Calculated properties

At the r²SCAN level, Sn on the Ru site at the Σ3 (111)[1-10] symmetric tilt grain boundary of CsCl-type RuAl (6.49 solute atoms per nm²) (remark: the solute's site lies off the boundary plane; the solute changed the boundary's structure) shows a shortest Sn-Ru distance of 2.62 Å, a shortest Sn-Al distance of 2.80 Å, a Bader charge of the Sn solute of -0.21 e and an expansion normal to the boundary, relative to the clean one of 0.91 Å.